Simulation summary

Within DFT-r2SCAN, Zn substituting for Ni (next to 12 Ni) in CuNi7 (Fm-3m) (1 in 28) is found to have a N(E) within ~0.4 eV of E_F of 1.062 states/eV per atom, a spin polarization near the Fermi level of -71.43 % and a maximum local spin moment of 0.865 μB.
Within LAK, tetragonal CN2Nb2V (I4/mmm) is found to have a N(E) within ~0.4 eV of E_F of 0.490 states/eV per atom.